Simulation summary

the aqueous cleavage of the Ga-As bond of Ga(OH)2(H2O)-AsH2 (a cluster model of GaAs) by H3PO4, 6 further explicit waters, etchant at 1 mol/L, a path on which the metal first binds the new group by ωB97M-V/SMD//B3LYP-D4 (remark: this method missed its lab check; the vibrations don't confirm a saddle; includes the metal's uptake of water; the metal may hold too few waters) -> electronic energy of TS3 (Ga-As bond cleavage) relative to the separated reactants -78.9 kJ/mol